DFT results

caesium hexafluorohafnate (space group P-3m1) by revPBE0+SOC => calculated electronic band gap 10.01 eV